Task: estimate the r2SCAN meta-GGA result for LiRhTiO₄ (Pmc2₁, No. 26) (no spin).
Answer: E_form -2.2 eV per atom

Q: What does r2SCAN meta-GGA give for KInOF₂ (P4/mmm, No. 123)?
A: The E_form is -2.5 eV per atom.

Q: What does r2SCAN+rVV10 give for Pb₂MgF₆ (P-3m1, No. 164)?
A: The E_form is -3.0 eV per atom.

Q: What does r2SCAN meta-GGA give for Re2OsAl4Si2 (P4/mmm)?
A: The E_form is -0.5 eV per atom.

Task: estimate the r2SCAN meta-GGA result for KSnO2F (P4/mmm).
Answer: E_form -2.1 eV per atom

Task: estimate the r2SCAN+rVV10 result for Li₅BiS₄ (Aem2, No. 39).
Answer: E_form -1.2 eV per atom

Q: What does DFT (PBE) give for Cs2CaH4 (I4/mmm)?
A: The E_form is -0.3 eV per atom.

Task: estimate the r2SCAN meta-GGA result for dolomite-type BaTi(BO₃)₂.
Answer: E_form -3.1 eV per atom

Q: What does DFT (PBE) give for FeBe2P2 (P-3m1)?
A: The E_form is -0.1 eV per atom.

Task: estimate the DFT (PBE) result for As₂O₃ (P2/c, No. 13).
Answer: E_form -1.0 eV per atom
As measured, As2O3 (phase not stated) has a formation enthalpy of -657 kJ/mol (298 K).

Task: estimate the r2SCAN meta-GGA result for LiCN (P6₃mc, No. 186).
Answer: E_form -0.2 eV per atom
In the lab, LiCN (Pnma) shows a formation enthalpy of -121 kJ/mol.

Task: estimate the r2SCAN meta-GGA result for HfWNi₂Ir₄ (Amm2, No. 38).
Answer: E_form -0.5 eV per atom

Q: What does r2SCAN meta-GGA give for LuZrCo2Si6 (Amm2)?
A: The E_form is -0.6 eV per atom.

Task: estimate the r2SCAN meta-GGA result for HfMo₂O₈ (P-3m1, No. 164).
Answer: E_form -2.5 eV per atom

Q: What does r2SCAN+rVV10 give for Mo₂Te₃Se (R3m, No. 160)?
A: The E_form is -0.4 eV per atom.

Q: What does r2SCAN meta-GGA give for CeAlSi (I4₁md, No. 109)?
A: The E_form is -0.7 eV per atom.

Task: estimate the r2SCAN meta-GGA result for Ca2HgPb (Fm-3m).
Answer: E_form -0.7 eV per atom

Q: What does r2SCAN meta-GGA give for W2Fe5Al3 (I4/m)?
A: The E_form is -0.1 eV per atom.

Task: estimate the r2SCAN meta-GGA result for Ca₂BiO₂(AsO₄) (Cmc2₁, No. 36).
Answer: E_form -2.3 eV per atom

Task: estimate the DFT (PBE) result for LiPdGaF6 (P-31c).
Answer: E_form -2.2 eV per atom

Q: What does r2SCAN meta-GGA give for LaSeS (P2₁/c, No. 14)?
A: The E_form is -2.1 eV per atom.

Q: What does r2SCAN+rVV10 give for BaGeTeO₆ (P-6c2, No. 188)?
A: The E_form is -2.0 eV per atom.

Task: estimate the r2SCAN+rVV10 result for FeTeI (I2₁2₁2₁, No. 24).
Answer: E_form -0.1 eV per atom

Task: estimate the r2SCAN meta-GGA result for MnAs₂ (Pnnm, No. 58).
Answer: E_form -0.3 eV per atom

Q: What does HSE06 hybrid DFT give for PbGeF₆ (R-3, No. 148)?
A: The E_form is -2.6 eV per atom.

Task: estimate the r2SCAN meta-GGA result for Lu₂Rh₃Ge (Cmcm, No. 63).
Answer: E_form -0.9 eV per atom

Q: What does r2SCAN+rVV10 give for Hg₃Au₂S₄ (P-42c, No. 112)?
A: The E_form is -0.1 eV per atom.

Q: What does DFT (PBE) give for Ba₂MnCu₃Sb₄ (P-4m2, No. 115)?
A: The E_form is -0.4 eV per atom.

Task: estimate the r2SCAN+rVV10 result for Th₂N₂S (P-3m1, No. 164).
Answer: E_form -2.3 eV per atom

Task: estimate the HSE06 hybrid DFT result for GeSiO₄ (C2, No. 5).
Answer: E_form -2.3 eV per atom

Task: estimate the r2SCAN+rVV10 result for Zr2Te4O11Cl2 (P-1).
Answer: E_form -2.0 eV per atom

Task: estimate the r2SCAN meta-GGA result for Cs2CoF5 (I4mm).
Answer: E_form -2.6 eV per atom